| formula | system | method | remark | IR band intensity per simulation cell (electric field along the surface normal) [km/mol] |
|---|---|---|---|---|
| otherwise H-covered Si(001)-2×1 | band of the antisymmetric deformation of SiH3 bonded to Ge (2 modes per cell) at the reacting site after the step SiH3Cl(g) → SiH3* + Cl* (at the two atoms of one dimer (bare Ge and bare Ge)), 2.4 nm² cell | rev-vdW-DF2 | not checked against measurements; the product may have lower forms | 2.4 |